Simulation summary

crystal	case	theory	remark	ionization rate constant Kiz for Maxwellian electrons at Te = 2 eV [m³/s]	ionization rate constant Kiz for Maxwellian electrons at Te = 3 eV [m³/s]	ionization rate constant Kiz for Maxwellian electrons at Te = 5 eV [m³/s]	ionization rate constant Kiz for Maxwellian electrons at Te = 10 eV [m³/s]
gaseous SiCl3(NHtBu)	name: (tert-butylamino)trichlorosilane	binary-encounter-Bethe (BEB) theory on G0W0 levels//ωB97X-D3(BJ)	not checked against measurements	4.2e-16	4.2e-15	3.1e-14	1.8e-13
gaseous SiCl4(PMe3)	name: tetrachloro(trimethylphosphine)silicon	binary-encounter-Bethe (BEB) theory on G0W0 levels//ωB97X-D3(BJ)	not checked against measurements	6.8e-16	6e-15	4.1e-14	2.2e-13